Computed values

GGA-PBEsol gives Si_Ga in GaCoMn2 in F-43m, cubic (1 in 8) (remark: doubtful) a density of states within about 0.4 eV of the Fermi energy of 0.535 states/eV per atom, a spin polarization ratio near the Fermi energy of 55.09 %, a total spin magnetic moment of the cell of 17.07 Bohr magnetons and a largest on-site spin moment of 2.502 Bohr magnetons.

DFT-LDA gives Fe substituting for Pt (site 1 of 3) in Co4Pt5Zn in P4/mmm (20% Fe) a density of states within about 0.4 eV of the Fermi energy of 1.071 states/eV per atom, a spin polarization ratio near the Fermi energy of -39.69 %, a total spin magnetic moment of the cell of 10.52 Bohr magnetons and a largest on-site spin moment of 2.535 Bohr magnetons.

vdW-DF2 predicts that Bi substituting for Ga in V2GaC in P63/mmc (1 in 8) has a density of states within about 0.4 eV of the Fermi energy of 0.784 states/eV per atom.

r²SCAN predicts that neutral Co_Al (next to 8 Al and 4 Co) in Al5Co2 in P6_3/mmc, hexagonal (28-atom cell) has a density of states within about 0.4 eV of the Fermi energy of 0.392 states/eV per atom, a spin polarization ratio near the Fermi energy of -15.32 %, a total spin magnetic moment of the cell of 2.656 Bohr magnetons and a largest on-site spin moment of 1.655 Bohr magnetons.

GGA-PBEsol predicts that NiCu3Ca2As4 in P-4m2, tetragonal has a density of states within about 0.4 eV of the Fermi energy of 0.384 states/eV per atom.

r2SCAN+rVV10 predicts that neutral Fe_Ti (site 3 of 3) in FeTi5N6 in C2/m, monoclinic (36-atom cell) (remark: not the ground state) has a density of states within about 0.4 eV of the Fermi energy of 0.386 states/eV per atom, a spin polarization ratio near the Fermi energy of -20.13 %, a total spin magnetic moment of the cell of 15.52 Bohr magnetons and a largest on-site spin moment of 3.429 Bohr magnetons.

GGA-PBEsol gives neutral Va_Sn (next to 1 As, 2 S and 3 Te) in Sn4AsTe2S in P2/m, monoclinic (32-atom cell) a density of states within about 0.4 eV of the Fermi energy of 0.439 states/eV per atom.

rev-vdW-DF2 gives PbNi10SiAs2 in I4/mmm, tetragonal a density of states within about 0.4 eV of the Fermi energy of 0.564 states/eV per atom.

HSE predicts that Ta_In in Cu3Au-type InPt3 (1 in 8) has a density of states within about 0.4 eV of the Fermi energy of 0.493 states/eV per atom.

GGA-PBEsol gives neutral Va_Au (14-fold site) in Au3Ca4Sb in I4/mmm, tetragonal (32-atom cell) (remark: doubtful) a density of states within about 0.4 eV of the Fermi energy of 0.482 states/eV per atom.

r2SCAN+SOC gives neutral Va_W (site 2 of 3) in W3Si5C8 in Cm, monoclinic (32-atom cell) (remark: doubtful: the average over energy may be far from the value at the Fermi level itself, and can even change the other way) a density of states within about 0.4 eV of the Fermi energy of 0.162 states/eV per atom.

GGA-PBEsol gives Ca2CuGa3Al4 in C222 a density of states within about 0.4 eV of the Fermi energy of 0.276 states/eV per atom.

GGA-PBEsol predicts that Bi_S (site 3 of 3) in enargite-type Cu3SbS4 (1 in 16) has a density of states within about 0.4 eV of the Fermi energy of 0.388 states/eV per atom.

MS-PBEl predicts that Y_Cr in A15 RhCr3 (1 in 24) (remark: doubtful) has a density of states within about 0.4 eV of the Fermi energy of 0.926 states/eV per atom, a spin polarization ratio near the Fermi energy of 5.10 %, a total spin magnetic moment of the cell of 17.69 Bohr magnetons and a largest on-site spin moment of 2.855 Bohr magnetons.

rev-vdW-DF2 predicts that C_B in Pt4BaB4 in I4/m, tetragonal (1 in 12) has a density of states within about 0.4 eV of the Fermi energy of 0.247 states/eV per atom.

GGA-PBEsol gives Sn4AgPd15 in P4/mmm, tetragonal a density of states within about 0.4 eV of the Fermi energy of 0.647 states/eV per atom.

r2SCAN+rVV10 predicts that Co_Ru in In3RuY in Pm-3m, cubic (1 in 6) has a density of states within about 0.4 eV of the Fermi energy of 0.435 states/eV per atom.

HSE gives GaNi2Ca in C2/m, monoclinic a density of states within about 0.4 eV of the Fermi energy of 0.354 states/eV per atom.

GGA-PBEsol gives neutral Va_Al in Al2AuNb in P4/mmm, tetragonal (32-atom cell) a density of states within about 0.4 eV of the Fermi energy of 0.427 states/eV per atom.

TM predicts that Sn12Ag2SrBa in I4/mmm, tetragonal has a density of states within about 0.4 eV of the Fermi energy of 0.433 states/eV per atom.

r2SCAN+D3(BJ)-ATM gives Zn6Au4Sr in P-6m2, hexagonal a density of states within about 0.4 eV of the Fermi energy of 0.349 states/eV per atom.

HSE gives Pt_Ni in NiCo2PdGe2 in P3m1, trigonal (1 in 6) a density of states within about 0.4 eV of the Fermi energy of 0.228 states/eV per atom, a spin polarization ratio near the Fermi energy of -10.63 % and a largest on-site spin moment of 1.846 Bohr magnetons.

vdW-DF-cx predicts that neutral Va_Ti (next to 1 N and 2 O) in Ti8N4O in P-4m2, tetragonal (26-atom cell) has a density of states within about 0.4 eV of the Fermi energy of 0.603 states/eV per atom.

MS-B86bl gives Au5Sc in P-62m, hexagonal a density of states within about 0.4 eV of the Fermi energy of 0.485 states/eV per atom.